Calculated properties

| formula | space group | case | functional | surface energy [J/m2] |
|---|---|---|---|---|
| CaPtAl | Pnma | (101) surface | r2SCAN | 0.8 |